Q: What does r2SCAN meta-GGA give for the O vacancy adjacent to a Sr substitutional on Hf in monoclinic HfO2 (#14) (3-fold Hf-coordinated O site, mean distance 2.08 Å, total magnetic moment 0 μB for q = 0 and 1 μB for q = -1) (remark: such values missed their lab check)?
A: The relaxation energy (charge 0, from the geometry of charge -1) is 1.25 eV, the Huang Rhys factor (charge 0, from the geometry of charge -1) is 41, the effective phonon energy (charge 0, along the 0/-1 configuration coordinate) is 25 meV, the relaxation energy (charge -1, from the geometry of charge 0) is 1.25 eV, the Huang Rhys factor (charge -1, from the geometry of charge 0) is 39 and the effective phonon energy (charge -1, along the 0/-1 configuration coordinate) is 27 meV.

Task: estimate the HISS result for interstitial C adjacent to a Mg substitutional on Si in 4H-SiC (k-type Si site, M = 1 μB (q = +1), M = 0 μB (q = 0), metastable structure at q = +1) (remark: such values missed their lab check).
Answer: relaxation energy (charge +1, from the geometry of charge 0) 0.42 eV, Huang Rhys factor (charge +1, from the geometry of charge 0) 6.2, effective phonon energy (charge +1, along the +1/0 configuration coordinate) 61 meV, relaxation energy (charge 0, from the geometry of charge +1) 0.48 eV, Huang Rhys factor (charge 0, from the geometry of charge +1) 6.7 and effective phonon energy (charge 0, along the +1/0 configuration coordinate) 66 meV

Task: estimate the HISS result for a P substitutional on Si adjacent to a Ge substitutional on Si in β-Si3N4 (net spin moment: 1 μB for charge 0, 0 μB for charge -1, metastable defect configuration for charge -1) (remark: one charge is never the lowest (negative U); such values missed their lab check).
Answer: relaxation energy (charge 0, from the geometry of charge -1) 1.75 eV, Huang Rhys factor (charge 0, from the geometry of charge -1) 40, effective phonon energy (charge 0, along the 0/-1 configuration coordinate) 40 meV, relaxation energy (charge -1, from the geometry of charge 0) 1.40 eV, Huang Rhys factor (charge -1, from the geometry of charge 0) 32 and effective phonon energy (charge -1, along the 0/-1 configuration coordinate) 39 meV

Q: What does HSE06 hybrid DFT give for interstitial O adjacent to H in an interstitial position in monoclinic Ga2O3 (overall spin moment 1 μB when the defect charge is +2, 0 μB when it is +1) (remark: the pair isn't bound at some charges; from an extrapolated curve; such values missed their lab check)?
A: The relaxation energy (charge +2, from the geometry of charge +1) is 1.47 eV and the Huang Rhys factor (charge +2, from the geometry of charge +1) is 44.

Q: What does HSE06 hybrid DFT give for the O vacancy adjacent to a N substitutional on O in sapphire (Al2O3) (overall spin moment 1 μB when the defect charge is 0, 0 μB when it is -1) (remark: such values missed their lab check)?
A: The relaxation energy (charge 0, from the geometry of charge -1) is 1.66 eV, the Huang Rhys factor (charge 0, from the geometry of charge -1) is 28, the effective phonon energy (charge 0, along the 0/-1 configuration coordinate) is 52 meV, the relaxation energy (charge -1, from the geometry of charge 0) is 1.59 eV, the Huang Rhys factor (charge -1, from the geometry of charge 0) is 27 and the effective phonon energy (charge -1, along the 0/-1 configuration coordinate) is 51 meV.

Task: estimate the r2SCAN meta-GGA result for the O vacancy adjacent to a Mg substitutional on Si in α-quartz SiO2 (net spin moment: 0 μB for charge +2, 1 μB for charge +1, metastable defect configuration for charge +1) (remark: it has rearranged away from the named sites; an unsure charge correction; such values missed their lab check).
Answer: relaxation energy (charge +1, from the geometry of charge +2) 4.38 eV

Task: estimate the HISS result for Ti on Mg's site in MgO (Fm-3m) (net spin 1 μB at charge +1 and 2 μB at charge 0) (remark: such values missed their lab check).
Answer: relaxation energy (charge +1, from the geometry of charge 0) 1.39 eV, Huang Rhys factor (charge +1, from the geometry of charge 0) 17, effective phonon energy (charge +1, along the +1/0 configuration coordinate) 79 meV, relaxation energy (charge 0, from the geometry of charge +1) 1.40 eV, Huang Rhys factor (charge 0, from the geometry of charge +1) 17 and effective phonon energy (charge 0, along the +1/0 configuration coordinate) 78 meV

Task: estimate the DD-r²SCAN result for an Au substitutional on Zn in zinc blende ZnSe (overall spin moment 1 μB when the defect charge is 0, 0 μB when it is -1) (remark: such values missed their lab check).
Answer: relaxation energy (charge 0, from the geometry of charge -1) 0.21 eV, Huang Rhys factor (charge 0, from the geometry of charge -1) 17, effective phonon energy (charge 0, along the 0/-1 configuration coordinate) 10 meV, relaxation energy (charge -1, from the geometry of charge 0) 0.24 eV, Huang Rhys factor (charge -1, from the geometry of charge 0) 18 and effective phonon energy (charge -1, along the 0/-1 configuration coordinate) 11 meV

Task: estimate the r²SCAN with HSE06 band edges result for a substitutional Sr atom in diamond cubic Si (#227) (remark: not converged with the cell's size; a charge may not be stable; unreliable, as a larger cell changes the relaxation energy greatly).
Answer: relaxation energy (hole capture at charge 0) 0.06 eV

Q: What does r2SCAN meta-GGA give for the Si vacancy adjacent to a B substitutional on Si in zinc blende Si0.5Ge0.5 (ordered compound, not a random alloy, M_tot(q = +1) = 0 μB, M_tot(q = 0) = 1 μB) (remark: the same atoms are lower as another defect; one charge would lose its carrier to a band; such values missed their lab check)?
A: The relaxation energy (charge +1, from the geometry of charge 0) is 0.05 eV, the Huang Rhys factor (charge +1, from the geometry of charge 0) is 4.9, the effective phonon energy (charge +1, along the +1/0 configuration coordinate) is 11 meV, the relaxation energy (charge 0, from the geometry of charge +1) is 0.06 eV, the Huang Rhys factor (charge 0, from the geometry of charge +1) is 5.1 and the effective phonon energy (charge 0, along the +1/0 configuration coordinate) is 11 meV.

Task: estimate the HISS result for an In substitutional on Ga adjacent to a Fe substitutional on Ga in wurtzite GaN (overall spin moment 4 μB when the defect charge is +1, 5 μB when it is 0) (remark: from an extrapolated curve; such values missed their lab check).
Answer: relaxation energy (charge +1, from the geometry of charge 0) 0.40 eV and Huang Rhys factor (charge +1, from the geometry of charge 0) 7.6

Q: What does DD-r²SCAN give for a Bi substitutional on Si in sinoite (Si2N2O) (overall spin moment 0 μB when the defect charge is +1, 1 μB when it is 0) (remark: such values missed their lab check)?
A: The relaxation energy (charge +1, from the geometry of charge 0) is 1.32 eV, the Huang Rhys factor (charge +1, from the geometry of charge 0) is 50, the effective phonon energy (charge +1, along the +1/0 configuration coordinate) is 22 meV, the relaxation energy (charge 0, from the geometry of charge +1) is 1.33 eV, the Huang Rhys factor (charge 0, from the geometry of charge +1) is 45 and the effective phonon energy (charge 0, along the +1/0 configuration coordinate) is 25 meV.

Q: What does DD-r²SCAN give for Mg on Al's site in wurtzite AlN (P63mc) (net spin 1 μB at charge 0 and 0 μB at charge -1) (remark: such values missed their lab check)?
A: The relaxation energy (charge 0, from the geometry of charge -1) is 0.72 eV, the Huang Rhys factor (charge 0, from the geometry of charge -1) is 11, the effective phonon energy (charge 0, along the 0/-1 configuration coordinate) is 54 meV, the relaxation energy (charge -1, from the geometry of charge 0) is 0.93 eV, the Huang Rhys factor (charge -1, from the geometry of charge 0) is 13 and the effective phonon energy (charge -1, along the 0/-1 configuration coordinate) is 66 meV.

Q: What does HISS give for interstitial Zr in monoclinic ZrO2 (overall spin moment 1 μB when the defect charge is +3, 0 μB when it is +2) (remark: such values missed their lab check)?
A: The relaxation energy (charge +3, from the geometry of charge +2) is 0.87 eV, the Huang Rhys factor (charge +3, from the geometry of charge +2) is 21, the effective phonon energy (charge +3, along the +3/+2 configuration coordinate) is 34 meV, the relaxation energy (charge +2, from the geometry of charge +3) is 0.75 eV, the Huang Rhys factor (charge +2, from the geometry of charge +3) is 19 and the effective phonon energy (charge +2, along the +3/+2 configuration coordinate) is 31 meV.

Q: What does DD-RSH-CAM give for vanadium (V, which isn't a vacancy) on Hf's site in 1T-HfS2 (P-3m1) (remark: a charge may not be stable; unreliable, as a larger cell changes the relaxation energy greatly; this method missed its lab check on levels)?
A: The relaxation energy (hole capture at charge -2) is 0.48 eV and the mean phonon energy (hole capture at charge -2) is 32 meV.

Task: estimate the DD-r²SCAN result for Fe in an interstitial position in cubic GaAs (net spin moment: 4 μB for charge +2, 3 μB for charge +1, metastable defect configuration for charge +2) (remark: one charge would lose its carrier to a band; such values missed their lab check).
Answer: relaxation energy (charge +2, from the geometry of charge +1) 0.11 eV, Huang Rhys factor (charge +2, from the geometry of charge +1) 8.4, effective phonon energy (charge +2, along the +2/+1 configuration coordinate) 12 meV, relaxation energy (charge +1, from the geometry of charge +2) 0.14 eV, Huang Rhys factor (charge +1, from the geometry of charge +2) 9.7 and effective phonon energy (charge +1, along the +2/+1 configuration coordinate) 13 meV

Task: estimate the DD-r²SCAN result for a substitutional Mg atom in cubic diamond (C) (overall spin moment 3 μB when the defect charge is +1, 2 μB when it is 0) (remark: such values missed their lab check).
Answer: relaxation energy (charge +1, from the geometry of charge 0) 0.16 eV, Huang Rhys factor (charge +1, from the geometry of charge 0) 2.2, effective phonon energy (charge +1, along the +1/0 configuration coordinate) 76 meV, relaxation energy (charge 0, from the geometry of charge +1) 0.18 eV, Huang Rhys factor (charge 0, from the geometry of charge +1) 2.2 and effective phonon energy (charge 0, along the +1/0 configuration coordinate) 81 meV

Task: estimate the HISS result for a Co substitutional on Ti in anatase TiO2 (overall spin moment 4 μB when the defect charge is -1, 3 μB when it is -2) (remark: such values missed their lab check).
Answer: relaxation energy (charge -1, from the geometry of charge -2) 1.02 eV, Huang Rhys factor (charge -1, from the geometry of charge -2) 15, effective phonon energy (charge -1, along the -1/-2 configuration coordinate) 59 meV, relaxation energy (charge -2, from the geometry of charge -1) 0.98 eV, Huang Rhys factor (charge -2, from the geometry of charge -1) 16 and effective phonon energy (charge -2, along the -1/-2 configuration coordinate) 53 meV

Q: What does HISS give for an Y substitutional on Ge in α-quartz GeO2 (#152) (overall spin moment 2 μB when the defect charge is +1, 1 μB when it is 0) (remark: it has rearranged away from the named sites; the same atoms are lower as another defect; the spin is unsure; such values missed their lab check)?
A: The relaxation energy (charge +1, from the geometry of charge 0) is 1.55 eV and the relaxation energy (charge 0, from the geometry of charge +1) is 2.00 eV.

Task: estimate the DD-r²SCAN result for interstitial N in HfZrO4 (Pc) (net spin 0 μB at charge +5 and 1 μB at charge +4, in a metastable form at charge +5) (remark: a lower electronic state was found; one charge is never the lowest (negative U); an unsure charge correction; a lower structure may be missing; such values missed their lab check).
Answer: relaxation energy (charge +5, from the geometry of charge +4) 1.58 eV, Huang Rhys factor (charge +5, from the geometry of charge +4) 40, effective phonon energy (charge +5, along the +5/+4 configuration coordinate) 36 meV, relaxation energy (charge +4, from the geometry of charge +5) 1.65 eV, Huang Rhys factor (charge +4, from the geometry of charge +5) 40 and effective phonon energy (charge +4, along the +5/+4 configuration coordinate) 37 meV

Q: What does r2SCAN meta-GGA give for Al on Ge's site next to N on Ge's site in diamond-cubic Ge (Fd-3m) (net spin 0 μB at charge 0 and 1 μB at charge -1) (remark: one charge is never the lowest (negative U); from an extrapolated curve; such values missed their lab check)?
A: The relaxation energy (charge -1, from the geometry of charge 0) is 0.20 eV and the Huang Rhys factor (charge -1, from the geometry of charge 0) is 18.

Q: What does DD-r²SCAN give for Ti on Sn's site in rutile SnO2 (P42/mnm) (net spin 1 μB at charge +1 and 0 μB at charge 0) (remark: from an extrapolated curve; such values missed their lab check)?
A: The relaxation energy (charge +1, from the geometry of charge 0) is 1.27 eV and the Huang Rhys factor (charge +1, from the geometry of charge 0) is 37.

Task: estimate the DD-r²SCAN result for F in an interstitial position adjacent to an Al substitutional on Ga in InGaZnO4 (#10) (cation-ordered structure, total magnetic moment 2 μB for q = +1 and 1 μB for q = 0) (remark: the same atoms are lower as another defect; from an extrapolated curve; such values missed their lab check).
Answer: relaxation energy (charge +1, from the geometry of charge 0) 1.24 eV and Huang Rhys factor (charge +1, from the geometry of charge 0) 41

Task: estimate the HISS result for F in an interstitial position in bixbyite In2O3 (overall spin moment 1 μB when the defect charge is 0, 0 μB when it is -1) (remark: from an extrapolated curve; such values missed their lab check).
Answer: relaxation energy (charge 0, from the geometry of charge -1) 1.57 eV